DFT results

According to HSE06, O_i near the a-Al2O3/a-In3GaZn2O8 interface (2.6 Å into amorphous In3GaZn2O8 from interface 2, bonded to 1 O + 1 Zn at charge +1 and to 1 Ga + 1 In + 1 Zn at charge -2) (remark: one site in one model; a metastable level; its depth differs with its charge; this method missed its lab check) has an energy of the vertical -2 → -1 charge transition level measured from the valence band edge of amorphous In3GaZn2O8 of 0.15 eV, an E(q = -1, geometry of q = -2) − E(q = -1, relaxed geometry) of 1.09 eV and a mass-weighted distortion ΔQ (-1/-2) of 4.5 amu^½ Å.